Crystal, Space group, Case, Functional, Remark, Result
Al, #225, "In–vacancy pair (In_{Al}–V_{Al}), ground-state configuration along the migration path", DFT-r2SCAN, the same calculation in PBEsol missed its lab check, "algebraically smallest eigenvalue of Pij, the elastic dipole tensor (positive if the crystal expands) 1.3 eV; middle principal value of the elastic dipole tensor Pij (positive = expands the crystal) 3.5 eV; P1 (elastic dipole principal values ordered P1 ≥ P2 ≥ P3, positive for dilatation of the crystal) 3.5 eV"
c-In₂O₃, -, "substitutional vanadium impurity at the In site, ground-state structure at each charge state q", DFT-HSE06, the supercell may bias an open shell's anisotropy; not checked against measurements, "lowest principal value of the elastic dipole tensor for q = +1, EF = E_VBM (positive = expansive) -10.3 eV; middle of the three eigenvalues of the elastic dipole P, charge state q = +1, Fermi level pinned at the VBM, P > 0 for expansion -10.0 eV; highest principal component of the elastic dipole tensor, P_max (charge state +1, Fermi level at the valence band maximum, positive for expansion of the host) -8.1 eV"